the gas-phase reaction AlBr3 + HF → AlFBr2 + HBr was studied in transition-state theory on PBE0-D3(BJ) (remark: not checked against measurements; the saddle lies below the separated products; the reactants first form a complex; the barrier from the reactants' complex may be much higher), where its log10 of the effective first-order rate constant in s⁻¹ for 100 Pa of coreactant at 300 °C equals 6.4 and its log10 of the effective first-order rate constant in s⁻¹ for 100 Pa of coreactant at 400 °C equals 6.0.

the gas-phase reaction WCp2H2 + NH3 → WCp2H(NH2) + H2 was studied in transition-state theory on PBE0-D3(BJ) (remark: not checked against measurements; the barrier from the reactants' complex may be much higher), where its log10 of the effective first-order rate constant in s⁻¹ for 100 Pa of coreactant at 200 °C equals -24.1, its log10 of the effective first-order rate constant in s⁻¹ for 100 Pa of coreactant at 300 °C equals -19.4 and its log10 of the effective first-order rate constant in s⁻¹ for 100 Pa of coreactant at 400 °C equals -16.0.